Calculated properties

At the ωB97M-V/SMD//B3LYP-D4 with no outer waters level, [Ce(NO3)(H2O)7]²⁺(aq) (capped square antiprismatic, doublet, ligand bound by 2 O; ligand, in any protonation state: nitrate) shows a Ce IAO atomic charge of 1.50 e, a sum of IAO partial charges over the atoms of the NO3 ligand of -0.69 e, an average H2O ligand charge (IAO) of 0.17 e, an IAO partial charge of the most positively charged hydrogen atom of 0.431 e and a net spin population (α − β) on Ce of 1.01.

At the ωB97M-V/SMD//B3LYP-D4 with no outer waters level, [Ce(C5H7O2)(OH)(H2O)6]²⁺(aq) (tricapped trigonal prismatic, singlet, ligand bound by 2 carbonyl O; ligand, in any protonation state: acetylacetonate) shows a Ce IAO atomic charge of 1.36 e, an intrinsic atomic orbital charge on the acetylacetonate ligand of -0.20 e, an average H2O ligand charge (IAO) of 0.18 e, an IAO fragment charge of the hydroxido ligand of -0.25 e and an IAO partial charge of the most positively charged hydrogen atom of 0.430 e.

At the ωB97M-V/SMD//B3LYP-D4 with no outer waters level, [Ce(H2NSO3)(H2O)8]²⁺(aq) (tricapped trigonal prismatic, doublet, ligand bound by 1 sulfuryl O; ligand, in any protonation state: sulfamate) shows a Ce IAO atomic charge of 1.48 e, a sum of IAO partial charges over the atoms of the H2NSO3 ligand of -0.66 e, an average H2O ligand charge (IAO) of 0.15 e, an IAO partial charge of the most positively charged hydrogen atom of 0.428 e and a net spin population (α − β) on Ce of 1.01.